Simulation summary

Calculations on MgSrS2 [P4/mmm] with PBEsol yield a θ_D from elastic constants of 405.1 K.